{"formula": "Rb2Zn3S4", "sg": "Ibam", "case": "S-site Te (TeS), 1 in every 16 substituted", "xc": "MACE-MPA-0 (machine-learned potential)", "substitution energy E_sub [eV]": 0.84}
{"formula": "ScZrIn", "sg": "I4mm", "case": "(100) facet, slab thickness = 6.6 Å", "xc": "DFT-PBEsol", "WF [eV]": 3.46}
{"formula": "Ba3Mn2WO9", "sg": "P-3m1", "case": "Pt substituting for Mn, 1 in 4", "xc": "TASK", "total magnetization of the cell [μB]": 13, "largest local spin magnetic moment μ_spin [μB]": 4.397}
{"formula": "Fe4Al3", "case": "(001) film, about 10 Å thick ({100} on the underlying cubic axes), with Si for the outermost Al", "xc": "PBEsol+SOC", "WF [eV]": 4.48}
{"formula": "MgZr2Au3", "case": "(101) film, thickness ≈ 12 Å, indexed as {301} in the underlying tetragonal cell, Hg substituted for the outermost Au", "xc": "DFT-PBEsol", "average distance from each atom to its closest neighbor [Å]": 2.843, "height difference Δz between the highest and lowest atoms [Å]": 11.35, "distance from a substituted site to the nearest host atom in the film [Å]": 2.958}
{"formula": "Au2Ni3Sn2", "sg": "R-3m", "xc": "DFT-HSE06", "density of states N(E) averaged over approximately EF ± 0.4 eV [states/eV per atom]": 0.344}
{"formula": "K2MgGeS4", "sg": "C2", "case": "(100) facet, slab thickness = 7.1 Å", "xc": "rMS-RPBEl", "computed direct band gap [eV]": 3.343}
{"formula": "tetragonal barium magnesium disilicate", "xc": "SevenNet-0 (machine-learned potential)", "volume [Å³ per atom]": 15.8}
{"formula": "La4Al2O", "sg": "I4/mmm", "xc": "SevenNet-0 (machine-learned potential)", "elastic constant C44 [GPa]": 4.95, "νH": 0.397, "aggregate compressional wave velocity VP [km/s]": 3.782, "shear sound speed (polycrystalline) [km/s]": 1.562, "Debye temperature from elastic constants [K]": 171.5}
{"formula": "ThOs2", "sg": "Fd-3m", "case": "Pt substituting for Os, 1 in 16", "xc": "MS0", "density of states N(E) averaged over approximately EF ± 0.4 eV [states/eV per atom]": 0.944}
{"formula": "TlTe", "sg": "C2/c", "case": "In substituting for Tl, 1 in 16", "xc": "PET-OMat-S (machine-learned potential)", "substitution energy E_sub [eV]": 0.17}
{"formula": "La2Ir3CuP4", "sg": "P-4m2", "case": "neutral La vacancy defect (VLa), 30-atom supercell", "xc": "rev-vdW-DF2", "density of states N(E) averaged over approximately EF ± 0.4 eV [states/eV per atom]": 0.474}
{"formula": "strontium copper oxychloride", "sg": "I4/mmm", "case": "Cl-site I (ICl), 1 in every 10 substituted", "xc": "DFT-r2SCAN", "density of states N(E) averaged over approximately EF ± 0.4 eV [states/eV per atom]": 0.125}
{"formula": "B2 NiMn", "case": "Mn-site Cd (CdMn), 1 in every 16 substituted", "xc": "r2SCAN+rVV10", "density of states N(E) averaged over approximately EF ± 0.4 eV [states/eV per atom]": 0.464, "spin polarization near EF [%]": -33.87, "total magnetization of the cell [μB]": 71.86, "largest local spin magnetic moment μ_spin [μB]": 3.865}
{"formula": "Pb2HgO2Cl2", "sg": "C2/m", "case": "(110) facet, slab thickness = 3.7 Å", "xc": "DFT (LDA)", "E_vac − E_VBM [eV]": 5.75}
{"formula": "Ba2SiSSe3", "sg": "P2_1/m", "case": "Se-site P (PSe) (site 1 of 2), x_P = 16.7%", "xc": "PBEsol+D3(BJ)", "total magnetization of the cell [μB]": 1, "largest local spin magnetic moment μ_spin [μB]": 0.619}
{"formula": "delta-tungsten mononitride", "xc": "PET-MAD-S 1.6 (machine-learned potential)", "elastic constant C44 [GPa]": 92.52, "νH": 0.329, "aggregate compressional wave velocity VP [km/s]": 5.713, "shear sound speed (polycrystalline) [km/s]": 2.881, "Debye temperature from elastic constants [K]": 444.5}
{"formula": "YMoO3", "sg": "Pnma", "case": "(100) facet, slab thickness = 11.8 Å", "xc": "DFT-PBEsol", "remark": "not the ground state; doubtful", "E_surf [J/m^2]": 1.26}
{"formula": "HgZn3S2Se2", "sg": "P3m1", "case": "neutral Hg vacancy defect (VHg) (next to 4 Se), 48-atom supercell", "xc": "DFT-PBEsol", "remark": "doubtful", "total magnetization of the cell [μB]": 0.256, "largest local spin magnetic moment μ_spin [μB]": 0.046}
{"formula": "Mn2Fe", "sg": "C2/m", "case": "(100) facet, slab thickness = 17.3 Å", "xc": "HISS", "WF [eV]": 4.32}
{"formula": "Ba3CrN3", "sg": "P63/m", "case": "(0001) surface, 5.4 Å film", "xc": "r2SCAN+rVV10", "E_surf [J/m^2]": 0.66}
{"formula": "Y3Sc2Sb3", "sg": "P63/mcm", "case": "La substituting for Y, 16.7% La", "xc": "HSE03", "density of states N(E) averaged over approximately EF ± 0.4 eV [states/eV per atom]": 0.698}
{"formula": "FrRb2Au3Bi2", "sg": "R-3m", "xc": "DFT-HSE06", "computed largest spacing between adjacent energy levels near the Fermi level [eV]": 1.469, "computed gap between the highest occupied and lowest unoccupied levels [eV]": 1.469}
{"formula": "TiTa4NbGe3", "sg": "R3", "xc": "MS1", "E_form [eV atom⁻¹]": 0.01}
{"formula": "Bi2Sb4Se3Te6", "sg": "P3m1", "case": "neutral Te vacancy defect (VTe) (site 1 of 6), supercell size: 45 atoms, reference: pure elements", "xc": "rVV10", "formation energy E_f [eV]": 1.52}
{"formula": "Mg2YAg", "sg": "F-43m", "xc": "SevenNet-0 (machine-learned potential)", "lowest optical-branch frequency at the BZ center (negative for an imaginary mode) [cm-1]": 84.81}
{"formula": "CaAl2O4", "sg": "P21/m", "case": "P substituting for O (site 2 of 4), 12.5% P", "xc": "DFT-r2SCAN", "mean distance between the dopant and its 4 nearest neighbours [Å]": 2.485, "relative variation of the volume per atom [%]": 21.70}
{"formula": "Ta3WMo2", "sg": "P4/mmm", "xc": "OFR2", "density of states N(E) averaged over approximately EF ± 0.2 eV [states/eV per atom]": 0.727}
{"formula": "Pt3TeSSe4", "sg": "P3", "xc": "r2SCAN+rVV10", "density of states N(E) averaged over approximately EF ± 0.4 eV [states/eV per atom]": 0.234}
{"formula": "SrO4Cl2", "case": "sheet", "xc": "WC", "E_vac − E_VBM [eV]": 4.64}
{"formula": "Ba2LaRuO6", "sg": "P-1", "case": "Ru-site Ir (IrRu), 1 in every 4 substituted", "xc": "r2SCAN+rVV10", "remark": "not the ground state; doubtful: it includes the strain energy of another functional's geometry", "substitution energy E_sub [eV]": 1.27}
{"formula": "ScHfTaO6", "sg": "P42nm", "case": "neutral Sc vacancy, 36-atom cell", "xc": "r2SCAN+D3(BJ)", "total magnetization of the cell [μB]": 2.908, "largest local spin magnetic moment μ_spin [μB]": 0.539}